First-principles data

nitrogen substituting for oxygen in amorphous indium gallium zinc oxide (In:Ga:Zn = 2:3:1), O site originally coordinated by two Ga (1.85, 2.02 Å) and one In (2.09 Å), Fermi level at the CBM, referenced to ½N2 and ½O2 by HSE06 (relaxed in HSE06) (remark: a learned potential made the glass; not checked against measurements, and a related check on crystals missed; one site in one model) → defect formation energy, q = +1 5.02 eV, defect formation energy, q = 0 4.58 eV
cyclo[C(CH3)CH2CH2CHCH] adsorbed on Al/Sc-terminated Al3Sc(111) by RPBE//rev-vdW-DF2 (remark: the same calculation in rev-vdW-DF2 missed its lab check) → formation energy relative to CH4(g) and H2(g) 6.69 eV
NH2NH adsorbed on the Cu(111) surface by optB88-vdW//rev-vdW-DF2 (remark: the same calculation in rev-vdW-DF2 missed its lab check) → formation energy relative to NH3(g) and H2(g) 1.34 eV
Rh(PF3)2 adsorbed on Rh(211) by r²SCAN+rVV10//rev-vdW-DF2 (remark: the same calculation in rev-vdW-DF2 missed its lab check; some starts fell apart, so it may be short-lived; the slab's lower magnetic state isn't used) → formation energy relative to Rh(s), HF(g), PH3(g) and H2(g) -6.75 eV
F-doped amorphous In-Ga-O (one F_O, In:Ga = 1:2), O site with d(O–Ga) = 1.83 Å and d(O–In) = 2.06, 2.15 Å in the defect-free cell, εF at CBM, μ = ½E(F2) and ½E(O2) by DFT (r2SCAN) (remark: a learned potential made the glass; not checked against measurements; one site in one model) → defect formation energy, q = +1 -0.55 eV, defect formation energy, q = -1 0.12 eV
ring fragment cyclo[CH2CHCHCHCHCH] adsorbed on the Si-terminated Mo3Si(110) facet by rev-vdW-DF2 (remark: this method missed its lab check) → formation energy relative to CH4(g) and H2(g) 5.34 eV
F_i defect in amorphous In-Ga-Zn oxide, cation ratio In:Ga:Zn = 4:2:3, site occupied as fluoride at defect charge -1, Zn cations 2.08, 2.19 and 2.29 Å from F, electron chemical potential at the CBM, ½F2 reference state by DFT (r2SCAN) (remark: a learned potential made the glass; not checked against measurements; one site in one model) → defect formation energy, q = -1 -3.01 eV
adsorbed CCHCHC on Ir(211) with preadsorbed O at 5.5 atoms/nm², lateral cell area: 1.09 nm² by rev-vdW-DF2 (remark: this method missed its lab check on clean surfaces) → formation energy relative to CH4(g) and H2(g) 4.36 eV, E_ads − E_ads(clean surface), positive if weaker 0.64 eV
vacant Si site near the boundary between Si4O5N2 and a Si(001) substrate, 0.6 Å into the Si from interface 2, at a site bonded to 2 O + 2 Si, Fermi level at the VBM of Si, against Si by HISS (remark: one site in one model; includes a wider rearrangement of the stack; not checked against measurements) → formation energy (q = +2) 3.68 eV, formation energy (q = 0) 3.51 eV
interstitial O in amorphous In-Zn oxide (In:Zn = 1:1), at a site where it rests at charge 0 as a peroxide ion, with O bonded to Zn at 2.08 Å, In at 2.18 Å, and O bonded to Zn at 1.96 Å, In at 2.19 Å, Zn at 2.36 Å, Fermi level at the conduction band minimum, against ½O2 by hybrid DFT (HSE06) (remark: a learned potential made the glass; not checked against measurements, and a related check on crystals missed; a single hole may be bound too weakly; one site in one model) → defect formation energy, q = -1 0.81 eV
adsorbed Ru(CO) on Ru(0001) with preadsorbed O at 9.8 atoms/nm², lateral cell area: 1.02 nm² by rev-vdW-DF2 (remark: this method missed its lab check on clean surfaces) → formation energy relative to Ru(s), CH4(g), H2O(g) and H2(g) 3.13 eV, E_ads − E_ads(clean surface), positive if weaker 0.88 eV
F on O's site in amorphous In-Zn oxide (In:Zn = 1:5), at an O site originally bonded to Zn at 1.98 Å, In at 2.09 Å, In at 2.10 Å, Fermi level at the conduction band minimum, against ½F2 and ½O2 by DFT (r2SCAN) (remark: a learned potential made the glass; not checked against measurements; one site in one model) → defect formation energy, q = +1 -1.91 eV
interstitial O near the interfaces of HfO2 over SiO2 on Si(001), 1.4 Å into the amorphous SiO2 from interface 1, the upper (001) face of Si against SiO2, bonded to 2 Si at charge 0, Fermi level at the VBM of Si, against O2 molecules by hybrid DFT (HSE06) (remark: one site in one model; the defect moves or rebonds away from this site; not converged with the cell's size; not checked against measurements) → formation energy (q = 0) -4.43 eV
oxygen vacancy near the a-HfO2/a-InGaZn4O7 interface, site with 1 Ga, 1 In and 2 Zn neighbors in amorphous InGaZn4O7, 2.0 Å away from interface 2, electron chemical potential at the a-InGaZn4O7 VBM, with respect to O2 molecules by hybrid DFT (HSE06) (remark: one site in one model; includes a wider rearrangement of the stack; not converged with the cell's size; not checked against measurements) → formation energy (q = +1) 1.81 eV
molecular O2 interstitial defect in low-density a-InGaZnO4 (5.24 g/cc), next to a void, where at charge 0 it settles as triplet-state O2, both O atoms lacking metal bonds, Fermi level at the bottom of the conduction band, O2 gas as the reference state by hybrid DFT (HSE06) (remark: a learned potential made the glass; not checked against measurements, and a related check on crystals missed; without dispersion; one site in one model) → defect formation energy, q = 0 -0.02 eV
an interstitial N2 molecule in amorphous In-Ga-Zn oxide (In:Ga:Zn = 3:1:1), at a site beside a void where it rests at charge 0 as an N2 molecule, with N bonded to no metal, and N bonded to no metal, Fermi level at the conduction band minimum, against N2 gas by hybrid DFT (HSE06) (remark: a learned potential made the glass; not checked against measurements; without dispersion; one site in one model) → defect formation energy, q = 0 1.10 eV